We ran PBEsol ΔSCF on r²SCAN geometries on an Al-on-Mg substitution complexed with a N-on-O substitution in periclase (magnesium monoxide) (charge 0, atom: Al with 1 N at 1.90 Å and 5 O at 2.02 to 2.06 Å, part of the defect) (remark: such values missed their lab check, which had only other elements) and found that its Al 2p core-level binding energy shift relative to substitutional Al on the Mg site in charge state +1 is -0.92 eV.
We ran HSE06 ΔSCF on r²SCAN geometries on Al on Ga's site next to Ge on Ga's site in wurtzite GaN (space group P63mc) (charge +1, atom: Al with 4 N at 1.88 to 1.94 Å, part of the defect) (remark: such values missed their lab check, which had only other elements) and found that its Al 2p core-level binding energy shift relative to substitutional Al on the Ga site in charge state 0 is 0.51 eV.